Calculated properties

With LAK on r2SCAN geometries, we obtain for an O atom (bonded to 2 In and 2 Ga; 2.40 Å from the defect) at an O vacancy holding one H (charge +1; as H on metal; the missing O was bonded to 4 Ga; nearest metals Ga at 1.9 Å, Ga at 2.2 Å, Ga at 2.3 Å, Ga at 2.5 Å and Ga at 3.3 Å) in amorphous In-Ga-O with In:Ga = 1:5 (remark: such values missed their lab check; a learned potential made the glass) a ¹⁷O quadrupole coupling C_Q (eQV_zz/h) of -3.68 MHz.

With LAK on r2SCAN geometries, we obtain for an O atom (bonded to 2 In and 1 Zn; 2.32 Å from the defect) at interstitial H (charge +1; as a hydroxyl; nearest metals In at 2.4 Å, In at 2.4 Å, Ga at 2.4 Å, Zn at 2.6 Å and Zn at 3.2 Å) in amorphous In-Ga-Zn oxide (In:Ga:Zn = 3:1:2) (remark: such values missed their lab check; a learned potential made the glass) a ¹⁷O quadrupole coupling C_Q (eQV_zz/h) of 4.61 MHz.